Calculated properties

r2SCAN+rVV10 gives the reaction Si-O + HF → Si-F + H-O of one molecule with one Si-O bond in amorphous SiO2 of ordinary density, built by bond switching (at one 1.64 Å bond picked for a low transition state, with the attacked Si bonded to 4 O, and the leaving O to 2 Si at an angle of 129° to the bond) (remark: the glass is a bond-switching model) a zero-point correction to the energy of the molecule beside the bond before it reacts (relative to the free gas and the empty glass) of 0.07 eV and a zero-point correction to the reaction energy (from the free gas and the empty glass) of 0.10 eV.
HSE06 (partly with r2SCAN force constants) + T-matrix and Boltzmann transport predicts that a platinum-on-silicon substitution in 3C-silicon carbide (F-43m, cubic) (charge state +2, free-carrier scattering neglected, defect concentration 1 × 10²⁰ cm⁻³) (remark: the same calculation in r2SCAN missed its lab check on dopants that give free carriers; from a small supercell, whose images affect the defect strongly) has a lattice thermal conductivity at 300 K (with only the defect's mass change) of 177 W/(m K).
RPBE at r2SCAN's lattice predicts that Mn on Ga's site next to interstitial H in wurtzite GaN (P63mc) (charge +1, Cs symmetry) has a bond length H-N (at the defect) of 1.024 Å and a distance H···N (to the nearest acceptor that the defect's H faces) of 2.507 Å.
ωB97M-V//ωB97X-D3(BJ) gives the AlCl + Br⁻ channel of DEA to gaseous AlClBr (remark: not checked against measurements) a thermochemical threshold energy at 0 K of -1.13 eV.
transition-state theory on r2SCAN+rVV10 predicts that H2O adsorbed on a full inhibitor layer of hexafluoroacetylacetone (enol) (bound by Hhfac → C5HO2F6* + ½ H2; 2.0 per nm²) on clean W(110) (simulation cell cross-section 1.48 nm²) (remark: this method missed its lab check on layers' densities and losses) has a Arrhenius activation energy of molecular desorption (250 °C) of 1.02 eV, a log10 of the prefactor of molecular desorption in s⁻¹ (250 °C) of 16.2, a log10 of the rate constant of molecular desorption in s⁻¹ (150 °C) of 4.0, a log10 of the rate constant of molecular desorption in s⁻¹ (250 °C) of 6.4, a log10 of the rate constant of molecular desorption in s⁻¹ (350 °C) of 7.9 and a log10 of the rate constant of molecular desorption in s⁻¹ (450 °C) of 9.0.
ωB97M-V//r2SCAN+rVV10 predicts that the reaction ZrCl* + 3 F* → Zr vacancy + ZrF3Cl(g) at a top Zr atom (originally bonded to 6 F) on amorphous ZrF$_{4}$ model (1.39 nm^2 surface supercell) (remark: not checked against measurements; one site of one small amorphous model) has a desorption energy of the etch product of 2.91 eV.
LAK on r2SCAN geometries gives an O atom (neighbours Zn at 1.96 Å (which has 4 O), Zn at 2.01 Å (4 O), Zn at 2.04 Å (4 O), In at 2.27 Å (5 O); 2.68 Å from the defect) at interstitial H (charge 0; as H on metal; nearest metals Zn at 1.7 Å, Zn at 2.1 Å, Zn at 2.8 Å, Zn at 3.0 Å and Zn at 3.1 Å) in non-crystalline In-Zn oxide of metal composition In:Zn = 1:3 (remark: a learned potential made the glass; the structure isn't a minimum in HSE06; this form is never the stable one in HSE06) a net s spin on the atom (in its PAW sphere) of 0.004 electrons and a net p spin on the atom (in its PAW sphere) of 0.070 electrons.
rev-vdW-DF2 predicts that surface decomposition of CHCCHCO* to CCCHCO* + H* on the Si termination of CoSi$_{2}$(111) has a C-H distance in the transition state (breaking bond) of 1.52 Å, a magnitude of the transition state's imaginary frequency (rigid slab) of 947 cm-1, a net Bader charge on the adsorbate in the transition state of -1.74 e and a zero-point correction to the forward barrier of -0.17 eV.
HISS predicts that O interstitial in an amorphous In-Zn mixed oxide (In:Zn = 1:1 by moles of metal) (site relaxing to a peroxide at q = 0, d(O–Zn) = 2.12 Å and d(O–In) = 2.19 Å on the first O, d(O–In) = 2.25, 2.34, 2.55 Å on the second, E$_{F}$ = E$_{CBM}$, μ_O = ½E(O$_{2}$)) (remark: a learned potential made the glass; not checked against measurements, and a related check on crystals missed; a single hole may be bound too weakly; one site in one model; includes a lasting rearrangement of the glass) has a formation energy (charge -1) of 0.46 eV.
ωB97M-V//ωB97X-D3(BJ) gives the gas-phase dissociative ionization e⁻ + InCl2(NMe2) → InCl2⁺ + NMe2 + 2 e⁻ (remark: not checked against measurements) a thermochemical threshold energy at 0 K of 10.46 eV.
PBE0-D3(BJ)/SMD//B3LYP-D4 with no outer waters gives Ag(H$_{2}$O)$_{5}$+ + C$_{6}$H$_{4}$N$_{3}$- = Ag(C$_{6}$H$_{4}$N$_{3}$)(H$_{2}$O) + 4 H$_{2}$O (in aqueous solution) (ligand, in any protonation state: benzotriazole) (remark: the same calculation in ωB97M-V/SMD missed its lab check; the method's mean absolute error on like measurements is 8.8 log units; a structure keeps a stray imaginary mode) a log10 of the binding constant at 25 °C of 12.4.
scalar-relativistic r2SCAN predicts that an isolated neutral Li–Cr atom pair (lowest electronic state obtained, classical binary collision, repulsive part of the potential only, chromium on lithium at rest, incident energy in the lab frame) (remark: not checked against measurements) has a nuclear stopping cross section (at 849 eV) of 271 eV Å², a nuclear stopping cross section (at 2548 eV) of 393 eV Å², a nuclear stopping cross section (at 8492 eV) of 524 eV Å² and a nuclear stopping cross section (at 25477 eV) of 575 eV Å².